Computed values

[r2SCAN ΔSCF on r2SCAN+rVV10 geometries] clean TiN(100), F atom (bonded to C; one of 4 alike) of intact adsorbed hexafluorobutadiene, adsorbed at a surface density of 0.86 × 10¹⁴ per cm² (remark: not checked against measurements; partly dissociated, with a bond stretched by over 18%; at best metastable, as a reacted form is lower): core-level F 1s binding-energy shift (relative to F bonded to C in gaseous C4F6, 1.31 Å from its heavy neighbour, after adding the adsorbate-free surface's work function) = -5.16 eV, initial-state part of the F 1s shift (relative to F bonded to C in gaseous C4F6, 1.31 Å from its heavy neighbour, after adding the adsorbate-free surface's work function) = -2.70 eV, final-state (screening) part of the F 1s shift (relative to F bonded to C in gaseous C4F6, 1.31 Å from its heavy neighbour, after adding the adsorbate-free surface's work function) = -2.46 eV
[r2SCAN + defect scattering theory] aluminium (Fm-3m), molybdenum substitutional: residual resistivity in the dilute limit = 8.04 μΩ cm per at.%